DFT results

AlAs [F-43m], recoiling As atom, bonded to 4 Al, 144-atom cell at 0 K, kicked along [0.32 -0.48 1], 26° from pointing at a bonded neighbour, on a line that passes 1.1 Å from the Al atom 2.2 Å ahead, one trajectory after a recoil of 18.8 eV | r²SCAN molecular dynamics | distance between the recoiling atom and its original site 59.64 fs into the recoil: 2.62 angstrom | distance between the recoiling atom and its original site 90.49 fs into the recoil: 3.36 angstrom | distance between the recoiling atom and its original site 134.32 fs into the recoil: 3.85 angstrom | distance between the recoiling atom and its original site 202.5 fs into the recoil: 4.10 angstrom | distance between the recoiling atom and its original site 299.89 fs into the recoil: 3.19 angstrom | distance between the recoiling atom and its original site 450.99 fs into the recoil: 0.36 angstrom
Sb2Te3, Sb primary knock-on atom (PKA), tetradymite, 140-atom cell, T = 0 K, lattice relaxed with r2SCAN+rVV10, knock-on atom with 6 Te neighbours, launched along [-1 0.13 0.87 0.07], 18° from pointing straight at a bonded neighbour, 0.9 Å miss distance from the Te atom 2.8 Å ahead, one MD trajectory, recoil energy 32.6 eV | r²SCAN molecular dynamics | distance between the recoiling atom and its original site 76.83 fs into the recoil: 2.77 angstrom | distance between the recoiling atom and its original site 114.05 fs into the recoil: 3.22 angstrom | distance between the recoiling atom and its original site 171.54 fs into the recoil: 3.28 angstrom | distance between the recoiling atom and its original site 257.06 fs into the recoil: 3.61 angstrom | distance between the recoiling atom and its original site 384.06 fs into the recoil: 4.00 angstrom | distance between the recoiling atom and its original site 579.06 fs into the recoil: 3.27 angstrom
GaSb [F-43m], Ga primary knock-on atom (PKA), E_PKA = 8.29 eV, one run, T = 0 K, 144 atoms, CN = 4 (Sb), initial velocity ≈3° off [110] and 38° off the PKA→bonded neighbor vector, impact parameter b = 0.2 Å to Ga 4.3 Å ahead | r²SCAN molecular dynamics | distance between the recoiling atom and its original site 653.85 fs into the recoil: 5.44 angstrom | distance between the recoiling atom and its original site 976.35 fs into the recoil: 4.98 angstrom
MoS2, Mo primary knock-on atom (PKA), 2H, PKA with 6 S neighbours, 150 atoms, T = 0 K, r2SCAN+rVV10 lattice, direction [-1 0.5 0.5 0.29], 24° from the closest bond vector, passing 1.0 Å from the S atom 2.2 Å ahead, one run with E_PKA = 20.6 eV | r²SCAN molecular dynamics | distance between the recoiling atom and its original site 67.62 fs into the recoil: 2.28 angstrom | distance between the recoiling atom and its original site 102.42 fs into the recoil: 2.75 angstrom | distance between the recoiling atom and its original site 152.73 fs into the recoil: 3.25 angstrom | distance between the recoiling atom and its original site 228.21 fs into the recoil: 3.51 angstrom | distance between the recoiling atom and its original site 339.54 fs into the recoil: 3.46 angstrom | distance between the recoiling atom and its original site 509.41 fs into the recoil: 3.06 angstrom
AlSb [F-43m], Sb primary knock-on atom (PKA), single 13.1 eV recoil event, 4 Al nearest neighbours, 144-atom supercell at 0 K, initial velocity ~3° from [100] and 52° from the vector to one of those neighbours, aimed to miss the Al atom 4.7 Å ahead by 2.0 Å | r²SCAN molecular dynamics | distance between the recoiling atom and its original site 76.56 fs into the recoil: 2.68 angstrom | distance between the recoiling atom and its original site 114.23 fs into the recoil: 3.48 angstrom | distance between the recoiling atom and its original site 172.66 fs into the recoil: 3.98 angstrom | distance between the recoiling atom and its original site 255.45 fs into the recoil: 4.27 angstrom | distance between the recoiling atom and its original site 382.06 fs into the recoil: 4.62 angstrom | distance between the recoiling atom and its original site 576.85 fs into the recoil: 4.90 angstrom
SiO2, recoiling O atom, α-quartz structure, bonded to 2 Si, 180-atom cell at 0 K, kicked about 3° off the line of one of its bonds, towards that neighbour, 3° from pointing at a bonded neighbour, 71° from the c axis, on a line that passes 0.1 Å from the Si atom 1.6 Å ahead, one trajectory after a recoil of 51.4 eV | r²SCAN molecular dynamics (remark: the pseudopotentials are a few % off in the closest collision) | distance between the recoiling atom and its original site 2.72 fs into the recoil: 0.63 angstrom | distance between the recoiling atom and its original site 3.69 fs into the recoil: 0.75 angstrom | distance between the recoiling atom and its original site 5.55 fs into the recoil: 0.76 angstrom | distance between the recoiling atom and its original site 8.31 fs into the recoil: 0.57 angstrom | distance between the recoiling atom and its original site 12.57 fs into the recoil: 0.40 angstrom | distance between the recoiling atom and its original site 18.77 fs into the recoil: 0.69 angstrom
HfO2, O primary knock-on atom (PKA), baddeleyite, monoclinic, a < b < c, β = 99°, PKA with 4 Hf nearest bonded neighbours, 192 atoms, 0 K, PKA [-0.2 -0.29 -1], angle to a bonded-neighbour direction 33°, impact parameter 0.9 Å relative to the O atom 2.5 Å ahead, E_R = 42.8 eV, single trajectory | r²SCAN molecular dynamics | distance between the recoiling atom and its original site 27.77 fs into the recoil: 3.35 angstrom | distance between the recoiling atom and its original site 42.01 fs into the recoil: 3.72 angstrom | distance between the recoiling atom and its original site 63.7 fs into the recoil: 3.98 angstrom | distance between the recoiling atom and its original site 93.75 fs into the recoil: 4.00 angstrom | distance between the recoiling atom and its original site 139.35 fs into the recoil: 2.59 angstrom | distance between the recoiling atom and its original site 209.13 fs into the recoil: 2.82 angstrom